DFT results

We ran r2SCAN molecular dynamics on one impact of a neutral 50 eV Ar atom on chlorine-terminated germanium (100) in the 2×1 reconstruction (one Cl at each end of every dimer) (normal incidence, aimed 0.1 Å from the middle of the widest gap between the top atoms, path passing 0.09 Å from Ge 2.6 Å below the top and 1.91 Å from Ge 4.0 Å below the top, slab at 0 K) (remark: not checked against measurements; the slab is thin for this impact; one trajectory, not a mean) and found that its outgoing kinetic energy of the scattered argon projectile is 4.12 eV, its fraction of incident energy retained by the reflected Ar is 8.2 %, its kinetic energy of the Ge ejected from the back is 25.43 eV, its exit angle of the Ge ejected from the back (from the normal) is 1 degrees, its θ_out of reflected Ar w.r.t. the surface normal is 5 ° and its angular deflection of the scattered argon from its initial direction is 175 °.